{"formula": "Sc3ZrP3", "sg": "P213", "xc": "r²SCAN", "reflectance (450 nm) [%]": 35, "reflectance (550 nm) [%]": 40, "reflectance (633 nm) [%]": 48, "reflectance (650 nm) [%]": 49}